Simulation summary

At the r2SCAN + SOC level, CrO6VW (P-31c, No. 163) shows an orbital moments (spins along [1 −1 0], W) of -0.018 μB. According to r2SCAN + SOC, Co3GaHf2 (P6_3/mmc, No. 194) has an orbital moments (spins along c, Hf) of -0.004 μB. According to r2SCAN + SOC, Au2MnZn8 (Immm, No. 71) has an orbital moments (spins along a, Mn) of 0.023 μB and an orbital moments (spins along b, Mn) of 0.017 μB. At the r2SCAN + SOC level, Li4AgCrCl8 (Cmmm) shows an orbital moments (spins along c, Cr) of -0.015 μB. According to r2SCAN + SOC, Mg2MnO3 (Immm, No. 71) has an orbital moments (spins along c, Mn) of 0.003 μB and an orbital moments (spins along [0.05 1 0], Mn) of 0.002 μB. According to r2SCAN + SOC, Co2MnZn (P4/mmm, No. 123) has an orbital moments (spins along c, Mn) of 0.017 μB and an orbital moments (spins along a, Mn) of 0.011 μB. According to r2SCAN + SOC, MnPtAu6 (C2/m) has an orbital moments (spins along [1 0 −0.06], Pt) of 0.019 μB. According to r2SCAN + SOC, Mn2SnTi2 (Cmmm, No. 65) has an orbital moments (spins along b, Mn) of 0.008 μB, an orbital moments (spins along b, Sn) of -0.008 μB, an orbital moments (spins along a, Ti) of -0.022 μB and an orbital moments (spins along a, Mn) of 0.009 μB. At the r2SCAN + SOC level, Ir3MnZr4 (I4/mmm, No. 139) shows an orbital moments (spins along c, Zr) of -0.022 μB, an orbital moments (spins along c, Mn) of 0.026 μB and an orbital moments (spins along a, Zr) of -0.024 μB. At the r2SCAN + SOC level, GaMnRuTa (F-43m, No. 216) shows an orbital moments (spins along c, Mn) of 0.013 μB, an orbital moments (spins along a, Mn) of 0.012 μB and an orbital moments (spins along a, Ru) of -0.004 μB. According to r2SCAN + SOC, LaNbNi10 (Pmmm, No. 47) has an orbital moments (spins along c, La) of -0.005 μB and an orbital moments (spins along b, La) of -0.005 μB. According to r2SCAN + SOC, Co3In2S2 (R-3m, No. 166) has an orbital moments (spins along [1 −1 −4], Co) of 0.054 μB. According to r2SCAN + SOC, Br4I2K2Tc (C2/m, No. 12) has an orbital moments (spins along [−0.18 0 1], Tc) of 0.072 μB, an orbital moments (spins along [−0.18 0 1], Br) of 0.004 μB and an orbital moments (spins along b, Tc) of 0.068 μB. According to r2SCAN + SOC, TlSn2VCl8 (P-1) has an orbital moments (spins along [1 0.71 −0.54], V) of -0.035 μB and an orbital moments (spins along [−0.15 1 0.33], V) of -0.032 μB. According to r2SCAN + SOC, CCuFeSc2 (P4/mmm, No. 123) has an orbital moments (spins along c, Fe) of 0.048 μB and an orbital moments (spins along a, Fe) of 0.025 μB. At the r2SCAN + SOC level, MnNbTe4 (P2/m, No. 10) shows an orbital moments (spins along b, Mn) of 0.054 μB, an orbital moments (spins along [403], Mn) of 0.055 μB and an orbital moments (spins along [403], Nb) of -0.019 μB. At the r2SCAN + SOC level, Bi2CrZr4 (I4/mcm, No. 140) shows an orbital moments (spins along c, Zr) of -0.014 μB, an orbital moments (spins along c, Bi) of 0.010 μB, an orbital moments (spins along a, Zr) of -0.016 μB and an orbital moments (spins along a, Bi) of 0.010 μB. At the r2SCAN + SOC level, CaMnOS (Pnma, No. 62) shows an orbital moments (spins along [1 0.23 0], Mn) of 0.004 μB and an orbital moments (spins along [−0.10 1 0], Mn) of 0.002 μB. According to r2SCAN + SOC, IrMnO6Zn (P-31c, No. 163) has an orbital moments (spins along [0.21 0 1], Mn) of -0.019 μB, an orbital moments (spins along [0.21 0 1], Ir) of -0.021 μB, an orbital moments (spins along [0.21 0 1], O) of 0.011 μB, an orbital moments (spins along [120], Mn) of -0.018 μB, an orbital moments (spins along [120], Ir) of 0.005 μB and an orbital moments (spins along [120], O) of 0.011 μB. At the r2SCAN + SOC level, MnNi14Sb (P4/mmm, No. 123) shows an orbital moments (spins along c, Mn) of 0.015 μB and an orbital moments (spins along a, Mn) of 0.018 μB. At the r2SCAN + SOC level, Fe4Ni5Pt2 (C2/m) shows an orbital moments (spins along [−0.27 0 1], Pt) of 0.081 μB and an orbital moments (spins along b, Pt) of 0.086 μB. At the r2SCAN + SOC level, MnNbRu2 (Fm-3m, No. 225) shows an orbital moments (spins along [1 1 −1], Mn) of 0.020 μB, an orbital moments (spins along [1 1 −1], Ru) of 0.014 μB, an orbital moments (spins along [1 −1 0], Mn) of 0.023 μB and an orbital moments (spins along [1 −1 0], Ru) of 0.006 μB. According to r2SCAN + SOC, FeNiPtV (I-4m2, No. 119) has an orbital moments (spins along a, Ni) of 0.011 μB and an orbital moments (spins along a, Pt) of 0.069 μB. According to r2SCAN + SOC, Ga2MnSc (Cmcm, No. 63) has an orbital moments (spins along a, Sc) of -0.003 μB, an orbital moments (spins along a, Mn) of 0.010 μB, an orbital moments (spins along c, Sc) of -0.001 μB and an orbital moments (spins along c, Mn) of 0.011 μB. According to r2SCAN + SOC, F5MnRb2 (P4/mmm, No. 123) has an orbital moments (spins along a, Mn) of -0.003 μB. At the r2SCAN + SOC level, AlFeMn2 (Pmmm, No. 47) shows an orbital moments (spins along a, Fe) of 0.048 μB and an orbital moments (spins along c, Fe) of 0.043 μB. At the r2SCAN + SOC level, Co4Ni3Pt (Pmma) shows an orbital moments (spins along c, Pt) of 0.093 μB and an orbital moments (spins along b, Pt) of 0.096 μB. At the r2SCAN + SOC level, MnRh3Y2 (R-3m, No. 166) shows an orbital moments (spins along [0.50 1 −0.19], Y) of 0.003 μB, an orbital moments (spins along [0.50 1 −0.19], Mn) of 0.014 μB, an orbital moments (spins along a, Y) of 0.003 μB, an orbital moments (spins along a, Mn) of 0.020 μB and an orbital moments (spins along a, Rh) of 0.007 μB. At the r2SCAN + SOC level, FeMg2Na3O6 (C2/m, No. 12) shows an orbital moments (spins along [0.52 0 1], Fe) of 0.005 μB and an orbital moments (spins along b, Fe) of 0.007 μB. At the r2SCAN + SOC level, Co2Fe3Ni3 (Immm, No. 71) shows an orbital moments (spins along b, Co) of 0.076 μB. At the r2SCAN + SOC level, MgO6RhSr2 (I4/m, No. 87) shows an orbital moments (spins along c, Rh) of 0.008 μB and an orbital moments (spins along a, Rh) of 0.009 μB. According to r2SCAN + SOC, Sc3Hf3MnSb2 (P-62m) has an orbital moments (spins along c, Sc) of 0.005 μB, an orbital moments (spins along c, Mn) of -0.036 μB, an orbital moments (spins along a, Sc) of 0.014 μB and an orbital moments (spins along a, Mn) of -0.034 μB.